Computed values

Q: What does r2SCAN on HSE06 geometries give for Mg on Al's site next to Ti on Al's site in wurtzite AlN [P63mc] (charge -1, spin 1/2, about Cs symmetry)?
A: The net spin on all the Al atoms is 0.06 electrons, the net spin on all the Mg atoms is 0.00 electrons, the net spin on all the N atoms is 0.08 electrons and the net spin on all the Ti atoms is 0.85 electrons.

Q: What does r²SCAN give for a single Cl atom inserted into amorphous Ta$_{50}$C$_{25}$N$_{25}$ (in one cell, at the highest saddle of the easiest endless path, with nearby atoms Ta 2.44, Ta 2.48, C 2.49, Ta 2.51, Ta 2.62, N 2.70, C 2.76, N 2.77, C 2.79, Ta 2.83, Ta 3.00 Å away) (remark: a learned potential made the glass; no mode is imaginary here, as the unstable one also moves the host)?
A: The vibrational frequency of Cl in the fixed host (lowest of three modes) is 251 cm⁻¹, the vibrational frequency of Cl in the fixed host (middle of three modes) is 285 cm⁻¹ and the vibrational frequency of Cl in the fixed host (highest of three modes) is 397 cm⁻¹.